Calculated properties

| Compound | Symmetry | Method | Remark | Formation energy [eV/atom] |
|---|---|---|---|---|
| orthorhombic Ti-Ni compound TiNi5 | Cmmm | vdW-DF-cx | doubtful: it includes the strain energy of another functional's geometry | -0.32 |